Crystal & Space group & Case & experiment & Method & Remark & Result \\
\hline
tetragonal Sc3Ag2Zn & P4/mmm & - & - & MACE-MPA-0 (machine-learned potential) & - & E_form -0.32 eV atom⁻¹ \\
tetragonal Ti4GaGe & P4/mmm & - & - & hybrid DFT (HSE06) & - & density of states within about 0.2 eV of the Fermi energy 0.273 states/eV per atom \\
β-NaS & - & biaxially strained by +2% in the (0001) plane & unstrained NaS (β, Li2O2 type, P63/mmc): a = 4.494, c = 10.228 Å (X-ray diffraction), density = 2.05 g/cm³ & DFT (PBEsol) & - & unit-cell edge length a 4.545 Å; cell length c 9.947 Å; ρ 2.055 g/cc; nearest-neighbor distance averaged over all atoms 2.532 Å; shortest S nearest-neighbour distance 2.157 Å; maximum first-shell S–neighbour separation r_max 2.157 Å \\
orthorhombic Ru5Ga & Cmmm & at the lattice parameters of Fe5Ga & - & DFT (r2SCAN) & without LO-TO splitting & highest-frequency Γ mode without LO–TO splitting 357 1/cm \\
ZrIrCoAl & F-43m & - & - & DFT-LDA & doubtful: the smearing may have much effect on the result & maximum local spin moment 0.524 Bohr magnetons \\
monoclinic MgIn2S2Te2 & C2 & - & - & DFT (r2SCAN) & doubtful & orientationally averaged effective hole mass (harmonic average) 0.429 mₑ \\
hexagonal Mg3In & P63/mmc & at the lattice parameters of Ti3In & - & HISS & - & density of states within about 0.2 eV of the Fermi energy 0.343 states/eV per atom \\
In3GaAs3P & R3m & - & - & DFT (r2SCAN) & - & frequency of the lowest Γ-point optical mode (negative values denote imaginary frequencies) 38.38 1/cm; κ_l,avg (300 K) 14.76 W m-1 K-1; lattice thermal conductivity perpendicular to the c axis at 300 K 15.10 W m-1 K-1; average lattice thermal conductivity of the isotopically pure crystal at 300 K 14.81 W m-1 K-1 \\
tetragonal RuPd2NiGe2 & P-4m2 & - & - & hybrid DFT (HSE06) & - & K_0 176 GPa \\
monoclinic Cd2Zn2SeS3 & C2 & - & - & HISS & - & computed direct band gap 2.865 eV; orientationally averaged effective hole mass (harmonic average) 0.375 mₑ \\
rhombohedral PdPtCl6 & R-3 & - & - & SG4 & - & E_form -0.33 eV atom⁻¹ \\
tetragonal HfZrCN & P4/mmm & - & - & DFT (PBEsol) & - & density of states within about 0.2 eV of the Fermi energy 0.234 states/eV per atom; mean Fermi velocity ⟨v_F⟩ 8.574 10⁵ m/s; G_H 194.9 GPa; E_Hill 469.1 GPa; elastic stiffness constant C11 512.8 GPa; elastic stiffness constant C12 167.7 GPa \\
trigonal Mn9Co2Pt & P-3m1 & - & - & HISS & - & computed VBM–CBM gap 0.00 eV \\
tetragonal Rb2CaCl2I2 & I4/mmm & biaxially strained by +1% in the (001) plane & - & DD-RSH-CAM & - & computed VBM–CBM gap 6.80 eV \\
orthorhombic Hf2TaVC4 & Cmmm & - & - & DFT (PBEsol) & - & frequency of the lowest Γ-point optical mode (negative values denote imaginary frequencies) 109.3 1/cm \\
orthorhombic Li3Cu & Pmm2 & - & - & PET-OMAD-S (machine-learned potential) & - & E_form 0.05 eV atom⁻¹ \\
tetragonal KLiMgS2 & I-4m2 & - & - & DFT (PBEsol) & - & unit-cell edge length a 4.064 Å; cell length c 13.18 Å; ρ 2.052 g/cc; nearest-neighbor distance averaged over all atoms 2.647 Å \\
orthorhombic Co2RhNi3Cd6 & Immm & - & - & hybrid DFT (HSE06) & doubtful & E_form -0.03 eV atom⁻¹ \\
tetragonal HfGeN2O & I4mm & - & - & SCAN+rVV10 & - & CBM effective mass 0.19 mₑ \\
Ba2Lu2O5 & P4/mmm & - & - & DFT (PBEsol) & - & computed VBM–CBM gap 2.00 eV \\
hexagonal RbY2InS4 & P-6m2 & +2% biaxial (11-20) strain at constant perpendicular cell length & - & DD-RSH-CAM & - & computed direct band gap 3.413 eV \\
orthorhombic InAl4Sb5 & Imm2 & biaxially strained by -1.5% in the (001) plane & - & r2SCANh & - & computed VBM–CBM gap 1.60 eV \\
monoclinic Cu5Ge & C2/m & - & - & hybrid DFT (HSE06) & - & E_form -0.02 eV atom⁻¹ \\
trigonal ZrNb2ReS8 & P3m1 & - & - & r2SCAN+D3(BJ) & - & ρ 5.027 g/cc; nearest-neighbor distance averaged over all atoms 2.475 Å; unit-cell edge length a 3.368 Å; cell length c 24.20 Å; average distance from the Re site to its 6 nearest neighbors 2.410 Å \\